Simulation summary

- NbPd2Pt5 (space group I4/mmm): DFT (r2SCAN) DOS at EF 0.98 per eV per atom
- Ga1 N1 Nb1 Ti1 (space group P-6m2, No. 187): DFT (r2SCAN) DOS at EF 0.57 per eV per atom
- Al1 B4 Hf3 (space group Pmmm, No. 47): DFT (r2SCAN) DOS at EF 0.26 per eV per atom
- Al12 Ru1 Y4 (space group Im-3m, No. 229): DFT (r2SCAN) DOS at EF 0.43 per eV per atom
- Fe1 Ge2 Y6 (space group P-62m, No. 189): DFT (r2SCAN) DOS at EF 0.48 per eV per atom
- CuAuGe (space group P4/nmm): DFT (r2SCAN) DOS at EF 0.34 per eV per atom
- Ba1 In1 Rh1 Sn1 (space group R3m, No. 160): DFT (r2SCAN) DOS at EF 0.60 per eV per atom
- ordered Au3Ga0.5Al1.5 (space group P21/m, No. 11): DFT (r2SCAN) DOS at EF 0.23 per eV per atom
- Au1 Gd2 Mg3 Pd2 Y1 (space group Amm2, No. 38): DFT (r2SCAN) DOS at EF 0.72 per eV per atom
- Ti4InC2Se (space group P-6m2): DFT (r2SCAN) DOS at EF 0.26 per eV per atom
- Ag3 Pd13 (space group Amm2, No. 38): DFT (r2SCAN) DOS at EF 1.21 per eV per atom
- Ag1 C1 Ti3 (space group Pm-3m, No. 221): DFT (r2SCAN) DOS at EF 0.45 per eV per atom